DFT results

CrSnO2 (P6_3/mmc), copper substitutional on chromium (Cu(Cr)), 1 of 8 replaced | r2SCAN+rVV10 | energy of substitution 3.92 eV